Formula & Symmetry & Method & Cell volume per atom [Å^3/atom] \\
\hline
Zn2Pd2Ca3As4 & P-3m1 & r2SCAN & 21.2 \\